{"compound": "beta-gallium sesquioxide", "space_group": "C2/m, no. 12", "system": "osmium atom occupying a gallium lattice site (OsGa), on the Ga site with 6 O neighbours at a mean 2.00 Å, net spin 3 μB at charge +2 and 2 μB at charge +1", "method": "HSE06", "remark": "such values missed their lab check", "reorganisation energy λ for q = +2, starting at the q = +1 equilibrium geometry [eV]": 0.86, "Huang-Rhys parameter for charge state +2, from the relaxed geometry of charge state +1": 16, "1D effective phonon energy ħΩ, charge +2, +2/+1 CCD [meV]": 46, "reorganisation energy λ for q = +1, starting at the q = +2 equilibrium geometry [eV]": 0.88, "Huang-Rhys parameter for charge state +1, from the relaxed geometry of charge state +2": 16, "1D effective phonon energy ħΩ, charge +1, +2/+1 CCD [meV]": 47}